r2SCAN run on CdK₄As₂ in R-3m, Ba replacing K (Ba_K) (10-fold site), 1 out of 16 finished: lattice constant a = 5.786 Å, lattice constant c = 27.79 Å, mean distance from the doped site to its 10 nearest neighbours = 3.766 Å, change in volume per atom = -0.267 %